First-principles data

## tetragonal Be2C3Si2 (space group P-4m2)
r2SCAN results
ρ_calc: 2.98 g/cm³
formation energy with respect to competing phases: 27 meV per atom
E_coh: 5.95 eV/atom

## monoclinic rubidium metatitanate (Rb2TiO3) (space group C2/c)
r2SCAN results
ρ_calc: 3.52 g/cm³
formation energy with respect to competing phases: 58 meV per atom
E_coh: 5.01 eV/atom

## LiAgZn4Al2O8 (space group Pm)
r2SCAN results
ρ_calc: 4.99 g/cm³
formation energy with respect to competing phases: 52 meV per atom
E_coh: 4.57 eV/atom

## tetragonal CsTe4Y (space group P4/mcc)
r2SCAN+rVV10 results
ρ_calc: 5.69 g/cm³
E_coh: 3.61 eV/atom

## hexagonal C2Ta2TiZn (space group P63/mmc)
r2SCAN results
ρ_calc: 10.65 g/cm³
formation energy with respect to competing phases: 67 meV per atom
E_coh: 6.86 eV/atom
DOS at the Fermi level: 0.39 per eV per atom

## tetragonal AgFSrTe (space group P4/nmm)
r2SCAN+rVV10 results
ρ_calc: 6.38 g/cm³
formation energy with respect to competing phases: -25 meV per atom
E_coh: 4.30 eV/atom

## triclinic ordered NaHf0.75Ti2.25N4 (space group P1)
r2SCAN results
ρ_calc: 6.11 g/cm³
formation energy with respect to competing phases: 43 meV per atom
E_coh: 6.06 eV/atom
DOS at the Fermi level: 0.24 per eV per atom

## MgZrF6 (space group R-3)
r2SCAN results
ρ_calc: 3.15 g/cm³
formation energy with respect to competing phases: -3 meV per atom
E_coh: 5.54 eV/atom

## monoclinic Ag24Pd11Te (space group Cm)
r2SCAN results
ρ_calc: 10.75 g/cm³
formation energy with respect to competing phases: 31 meV per atom
E_coh: 3.30 eV/atom
DOS at the Fermi level: 0.29 per eV per atom

## orthorhombic potassium fluoroberyllate (K2BeF4) (space group Pnma)
PBEsol results
ρ_calc: 2.68 g/cm³

## rhombohedral OY3 (space group R-3c)
r2SCAN results
ρ_calc: 5.03 g/cm³
formation energy with respect to competing phases: 99 meV per atom
E_coh: 5.32 eV/atom
DOS at the Fermi level: 0.81 per eV per atom

## trigonal Hf3N2Sn2 (space group P-3m1)
r2SCAN results
ρ_calc: 11.47 g/cm³
E_coh: 6.13 eV/atom
DOS at the Fermi level: 0.315 per eV per atom

## orthorhombic GePdS (space group Pca21)
r2SCAN results
ρ_calc: 6.77 g/cm³
formation energy with respect to competing phases: -34 meV per atom
E_coh: 4.13 eV/atom

## orthorhombic AlCo4Y (space group Cccm)
r2SCAN results
ρ_calc: 6.70 g/cm³
E_coh: 4.65 eV/atom
DOS at the Fermi level: 0.748 per eV per atom

## cubic Ni5Sc (space group F-43m)
r2SCAN results
ρ_calc: 7.69 g/cm³
formation energy with respect to competing phases: 41 meV per atom
E_coh: 4.78 eV/atom
DOS at the Fermi level: 1.06 per eV per atom

## trigonal Si26Tl3 (space group P3m1)
r2SCAN+rVV10 results
ρ_calc: 3.62 g/cm³
formation energy with respect to competing phases: 41 meV per atom
E_coh: 4.52 eV/atom
DOS at the Fermi level: 0.05 per eV per atom